1. HgW<sub>2</sub>Se<sub>4</sub> (space group P-3m1): r2SCAN+rVV10 with the gap of HSE06, with independent particles largest principal refractive index at 1550 nm 4.17